First-principles data

RPBE run on interstitial C impurity in the Σ23 (5 1̄4 3)/(5̄ 1̄3 6) asymmetric boundary of bcc Mo, misorientation angle 40.5°, site ranked 8 of 82 by stability with a machine-learned interatomic potential (1 = most stable), 0.66 solute atoms/nm² (remark: not checked against measurements) finished: segregation energy from its most stable site in bulk Mo (negative if bound) = -1.86 eV